Calculated properties

SrCu4Bi (space group F-43m, No. 216); r²SCAN; interband contribution to ε_2 at 0.5 eV 0.00; interband contribution to ε_2 at 0.75 eV 5.1; interband contribution to ε_2 at 1 eV 35; interband contribution to ε_2 at 1.25 eV 50; interband contribution to ε_2 at 1.5 eV 41; interband contribution to ε_2 at 2 eV 17
Na2Ag2US4 (space group C2/m); r²SCAN; electron effective mass in a direction tilted 4 degrees from the a axis 2.6 m₀; effective electron mass in the b direction 3.5 m₀; conduction-band effective mass at 4° from the normal to the (001) plane 12 m₀
ordered Ti2Ga2.5Al0.5 (space group P4/m, No. 83); r²SCAN; 16 component of the elastic stiffness tensor in Voigt notation 0.2 GPa
Hf4BSe5 (space group C2/m, No. 12); r²SCAN; resistivity × MFP, worst axis 62.3 ×10⁻¹⁶ Ω m²